Compound & Symmetry & lab value & Functional & Computed band gap [eV] \\
\hline
Sc$_3$Bi$_5$O$_{12}$ & I$\bar{4}$3m & - & HSE & 3.7 \\
La$_2$H$_2$TeF$_2$ & R$\bar{3}$m & - & HSE & 2.5 \\
LaBaH$_2$OF & P4/nmm & - & HSE & 3.5 \\
orthorhombic monopotassium phosphate & - & KH2PO4 (I-42d): optical gap 7.0 eV (approximate one-photon absorption edge) & GW (G0W0 from r2SCAN) & 9.3 \\